DFT results

[PET-OMat-S (machine-learned potential)] cubic Laves phase TaCr2 (remark: without LO-TO splitting): highest-frequency Γ mode without LO–TO splitting = 405 cm⁻¹
[DFT (PBEsol)] ordered BaS0.2Se0.8 (space group Immm, no. 71) (remark: without LO-TO splitting): highest-frequency Γ mode without LO–TO splitting = 192 cm⁻¹
[DFT (PBEsol)] Zn3Ga2Se6 (space group R3), +2% uniaxial strain along [0001], other dimensions held (remark: without LO-TO splitting): highest-frequency Γ mode without LO–TO splitting = 245 cm⁻¹
[MACE-MPA-0 (machine-learned potential)] BaScAuTe3 (space group Cmcm) (remark: without LO-TO splitting): highest-frequency Γ mode without LO–TO splitting = 182 cm⁻¹